crystal	space group	system	theory	remark	result
ferroelectric orthorhombic HfO2	-	pair made of C incorporated on the O sublattice and Ti incorporated on the Hf sublattice, charge +1, spin 1/2, on the O site with 3 Hf at a mean 2.10 Å, about C1 symmetry, nucleus: O with 3 Hf at 2.04 to 2.12 Å, 2.64 Å from the atom with the most spin	r2SCAN on HSE06 geometries	this charge is never the stable one; the electron may be partly the host's own; in a test radical the isotropic part was over 25% off the all-electron value	isotropic hyperfine parameter a for ¹⁷O -13.1 MHz; ¹⁷O anisotropic hfi parameter (A∥ − a)/2 -4.23 MHz
hafnium zirconium oxide (HfZrO4)	Pc	pair made of Ta incorporated on the Hf sublattice and Y incorporated on the Zr sublattice, polar orthorhombic phase, Hf and Zr in alternate (001) planes, charge +1, spin 1/2, about C1 symmetry, nucleus: O with 2 Hf at 2.09 to 2.13 Å, 1 Zr at 2.20 Å and 1 Y at 3.02 Å, 2.7 Å from the atom with the most spin	PBEsol on HSE06 geometries	a lower, rearranged state exists	isotropic hyperfine parameter a for ¹⁷O -6.01 MHz; ¹⁷O anisotropic hfi parameter (A∥ − a)/2 -12.6 MHz; CQ(¹⁷O) 0.90 MHz; local spin population from Voronoi analysis 0.080 electrons
monoclinic Ga2O3	-	pair made of F incorporated on the O sublattice and Fe incorporated on the Ga sublattice, charge +1, spin 5/2, on the O site with 3 Ga at a mean 1.91 Å and the Ga site with 6 O at a mean 2.00 Å, about C1 symmetry, nucleus: O with 3 Ga at 1.87 to 2.12 Å and 1 Fe at 1.98 Å, 1.98 Å from the atom with the most spin	hybrid DFT (HSE06)	-	isotropic hyperfine parameter a for ¹⁷O -12.6 MHz; ¹⁷O anisotropic hfi parameter (A∥ − a)/2 -3.53 MHz; CQ(¹⁷O) -2.35 MHz; ηQ 0.18; local spin population from Voronoi analysis 0.129 electrons; l = 0 projected spin population in the atom's PAW sphere 0.008 electrons
alpha-Al2O3	-	pair made of Ge incorporated on the Al sublattice and N incorporated on the O sublattice, charge +1, spin 1/2, about C1 symmetry, nucleus: O with 3 Al at 1.89 to 2.01 Å and 1 Ge at 1.96 Å, 2.69 Å from the atom with the most spin	r2SCAN on HSE06 geometries	in a test radical the isotropic part was over 25% off the all-electron value	isotropic hyperfine parameter a for ¹⁷O -3.31 MHz; ¹⁷O anisotropic hfi parameter (A∥ − a)/2 -4.13 MHz
monoclinic ZrO2	P21/c	Cr on Zr's site, charge 0, spin 1, about C1 symmetry, nucleus: O with 3 Zr at 2.06 to 2.15 Å, 2.8 Å from the atom with the most spin	PBEsol on HSE06 geometries	-	isotropic hyperfine parameter a for ¹⁷O -2.83 MHz; ¹⁷O anisotropic hfi parameter (A∥ − a)/2 -1.15 MHz; CQ(¹⁷O) 1.76 MHz; local spin population from Voronoi analysis 0.011 electrons
MgO	Fm-3m	Ga on Mg's site next to a vacancy of Mg, charge 0, spin 1/2, about Cs symmetry, nucleus: O with 5 Mg at 2.00 to 2.06 Å, 3.05 Å from the atom with the most spin, mean of 2 alike	DD-PBE0 on HSE06 geometries	HSE06, which gave the structure, may spread the hole too far	isotropic hyperfine parameter a for ¹⁷O -3.37 MHz; ¹⁷O anisotropic hfi parameter (A∥ − a)/2 -3.96 MHz; CQ(¹⁷O) 1.19 MHz; local spin population from Voronoi analysis 0.021 electrons